DFT (r2SCAN) gives orthorhombic Sc6RuPd5 (Cmmm) a width of the hyperbolic frequency range of 0.00 eV and an avg. Im ε_inter for λ from 800 to 2500 nm of 22.

DFT (r2SCAN) gives orthorhombic Mg3Ni2Ge3 (Cmcm) a width of the hyperbolic frequency range of 0.00 eV and an avg. Im ε_inter for λ from 800 to 2500 nm of 36.